Within MEAM (force field), hcp Mg (space group P63/mmc) (-3.6% biaxial strain in the (11-20) plane, other dimensions held) (remark: without LO-TO splitting) is found to have a maximum zone-center phonon frequency (no LO-TO splitting) of 290 cm^-1. In the lab, unstrained Mg (hcp, P63/mmc) shows a highest zone-centre phonon of 7.23 THz (290 K, Γ3+ mode, from force-constant fit to measured phonon data).
cubic perovskite CsMgF₃ (+3% uniaxial strain along [111], other dimensions held) was studied in DFT (PBE), where its calculated direct gap E_g,dir equals 6.336 eV.
monoclinic HfTiSiGe (space group No. 6) (-3% biaxial strain in the (001) plane) was studied in DFT (PBE), where its mean density of states in a window of roughly ±0.2 eV centred on E_F equals 0.357 states/eV per atom.
Within MACE-MPA-0+D3(BJ) (machine-learned potential), orthorhombic Ag₂TeO₃ (space group No. 28) is found to have a ΔE_f of -0.6 eV/atom.